First-principles data

Within GFN1-xTB (tight binding), Ti4MoN5 (C2/m) (-2% biaxial strain in the (001) plane) is found to have a volume of 9.2 Å^3/atom.
Within r2SCAN meta-GGA, face-centered cubic Ir is found to have a density of states within about 0.2 eV of the Fermi energy of 0.893 states/eV per atom and a Fermi velocity averaged over the Fermi surface of 8.038 10⁵ m/s.
Within LDA+U, ramsdellite MnO2 (Pnma) is found to have a magnetization M of 0.00 μ_B/atom.
Sn5Ge3Si4 (P3m1) was studied in PET-OMat-S (machine-learned potential), where its formation enthalpy equals 0.13 eV atom⁻¹.
Within GGA-PBEsol, intermetallic NiAgAl2 (R3m) ((0001) biaxial strain, ε = -1.5%) (remark: doubtful) is found to have an energy relative to the unstrained structure of 4.721 meV atom⁻¹.
Within PET-MAD-S 1.6+D3(BJ) (machine-learned potential), ordered Cd0.5Zn0.5Se (R3m) is found to have a wavenumber of the lowest-lying optical phonon at the Brillouin zone centre (negative if imaginary) of 27.60 1/cm.
intermetallic Co4Pd (Immm) was studied in PET-OMat-S (machine-learned potential), where its volume equals 11.9 Å^3/atom.
Within rev-vdW-DF2, the platinum rhenium selenide PtReSe4 (P3m1) (under 3 GPa) is found to have a density of states within about 0.2 eV of the Fermi energy of 0.570 states/eV per atom, a DOS spin polarization near EF of 74.90 % and a maximum local spin moment of 0.835 μ_B.
A nanosheet of Sc2SeTe2 was studied in GGA-PBE, where its average electron effective mass equals 0.55 mₑ.
the strontium zinc oxide SrZnO2 (P4/mmm) was studied in GGA-PBEsol (remark: without LO-TO splitting), where its highest optical phonon frequency at Γ equals 492 1/cm.
intermetallic Ni3Zn3In2 (Pmm2) was studied in GGA-PBE, where its ρ equals 8.392 g/cm^3, its mean nearest-neighbour distance equals 2.568 Å, its lattice parameter a equals 4.366 Å, its cell parameter along the b axis equals 5.624 Å, its unit cell dimension c equals 4.850 Å and its average nearest-neighbor distance at the 12-coordinate In site equals 2.804 Å.
Within GGA-PBE, the tantalum tungsten silicide TaWSi4 (C2/m) ((010) biaxial strain, ε = +1.2%) is found to have a lattice parameter a of 8.756 Å, a cell parameter along the b axis of 3.226 Å, a unit cell dimension c of 6.594 Å, a ρ of 9.178 g/cm^3, a mean nearest-neighbour distance of 2.658 Å and a distance from silicon to the closest atom in its first coordination shell of 2.648 Å.
Within r2SCAN meta-GGA, a nanosheet of ordered SnS1.5Te0.5 (remark: doubtful: the cells may differ in a second way, such as a distortion that only some of them made, so their differences needn't come from the stated change) is found to have a vacuum work function of 5.21 eV.
Within PET-OMat-S (machine-learned potential), PtNiGeSi (Pmn21) is found to have a wavenumber of the lowest-lying optical phonon at the Brillouin zone centre (negative if imaginary) of 67.18 1/cm.
the magnesium tin oxide MgSnO3 (R3m) ((0001) in-plane biaxial strain of +2%, no out-of-plane cell relaxation) was studied in optB88-vdW, where its energy relative to the unstrained structure equals 12.20 meV atom⁻¹ and its mean in-plane normal stress in the tension-positive convention equals 6.058 GPa.
Within GGA-PBE, the palladium nickel silicide PdNi3Si4 (Pm) (uniaxial strain ε = +1% along [100]) is found to have a lattice parameter a of 5.365 Å, a cell parameter along the b axis of 3.348 Å, a unit cell dimension c of 5.794 Å, a ρ of 6.299 g/cm^3, a mean nearest-neighbour distance of 2.325 Å and a distance from nickel to the closest atom in its first coordination shell of 2.264 Å.